the aqueous oxidation of the Si-Ge bond of Si(OSiH3)(GeH3)2-GeH3 (a cluster model of SiGe under its native oxide) by HO2⁻, 3 further explicit waters, etchant at 1 mol/L, multistep oxidation
functional: ωB97M-V/SMD//B3LYP-D4
remark: this method missed its lab check; no saddle was found, so a constrained structure stands in for it; in ωB97M-V/SMD it lies below a neighboring minimum, so is no barrier from that side
Gibbs energy of the first transition state relative to the separated reactants (Si-O forms, 25 °C): 23.0 kJ/mol

freestanding ZrO₂ membrane with (1̄11) faces and 5 cation layers, derived from the monoclinic P21/c polymorph, 4 × (O → 2 F) per face per cell, cell area 44 Å²
functional: r2SCAN+rVV10
remark: not checked against measurements
surface energy (mean of both faces, relative to the crystal and free HF and H2O at 0 K): -1.14 J/m²
energy relative to the bulk monoclinic (P21/c) phase and free HF and H2O at 0 K: -315.6 meV per cation
energy change from the bare film (per O replaced by 2 F, taking up HF and giving off H2O, negative if favorable): -1.733 eV
magnitude of the difference between its faces' vacuum levels: 0.00 eV
change in ionisation energy from the bare film (from the bulk band edge, mean of both faces): 2.60 eV